Simulation summary

r2SCAN+U predicts that VNb₆Tl₂Cl₁₈ [R3̄] (at 600 K) has a κ_L along a in a single 100 nm grain of 0.28 W/mK, a κ_L along b in a single 100 nm grain of 0.28 W/mK and a c-axis lattice thermal conductivity of a single 100 nm grain of 0.34 W/mK.
r2SCAN + spin-orbit coupling gives electrons in Rb2KInF6 [Fm-3m] a highest power factor normalised by the relaxation time at 300 K of 3.1 ×10¹⁰ W/(m K² s), a highest power factor normalised by the relaxation time at 600 K of 8.6 ×10¹⁰ W/(m K² s) and a highest power factor normalised by the relaxation time at 900 K of 15 ×10¹⁰ W/(m K² s).
r²SCAN predicts that SrGeOSe₂ [P2₁2₁2₁] has a refractive index for polarisation parallel to the a-axis of 2.044, a n (E ∥ b) of 2.224 and a refractive index n_c (E ∥ c) of 2.168.
r2SCAN+U gives Co₄SrO₈ [C2/m] (at 300 K) a median mean free path of heat carriers of 27 nm, a median v_g (heat carriers) of 4.2 km s⁻¹ and a median lifetime of heat-carrying phonons of 6.4 ps.
r²SCAN gives Be2C [Fm-3m] a root-mean-square displacement of Be along one axis at 0 K of 0.058 Å and a root-mean-square displacement of C along one axis at 0 K of 0.048 Å.
r2SCAN+rVV10 gives AlBa₃S₄Cl [Pnma] a heat capacity per unit mass at constant volume and 298 K of 0.343 J g⁻¹ K⁻¹.
r²SCAN predicts that half-Heusler NiYSb has a root-mean-square displacement of Y along one axis at 0 K of 0.037 Å, a root-mean-square displacement of Ni along one axis at 0 K of 0.045 Å and a root-mean-square displacement of Sb along one axis at 0 K of 0.034 Å.
r²SCAN predicts that La₂Hf₂O₇ (LHO) [P2₁] has a spontaneous polarization of 3.2 μC/cm2, an upper bound on the polarization switching barrier of 6.1 meV atom⁻¹, a potential-well depth of the polar phase (upper limit) of 3.4 meV atom⁻¹, an upper limit on the intrinsic ferroelectric switching field E_sw of 73.6 MV/cm and a total-energy difference E(nonpolar reference) − E(polar) of 3.4 meV atom⁻¹.